Computed values

At the r²SCAN level, Ti substituting for Al at the coincidence interface of Al3Sc(111) with N-terminated wurtzite AlN(000-1) (most stable site, one solute atom per 1.16 nm², matched at 4:13 surface cells, rotated by 13.9°, AlN strained by 3.2% and 3.2%) (remark: an idealized interface, with no sites tried inside the AlN) shows a solute-to-nearest-Al distance for the Ti solute of 2.59 Å, a solute-to-nearest-Sc distance for the Ti solute of 2.87 Å, a net Bader charge of the Ti solute of 0.75 e, an on-site moment of the Ti solute by Hirshfeld population analysis of 0.69 μB and a V_Vor(Ti solute) of 17.2 Å3.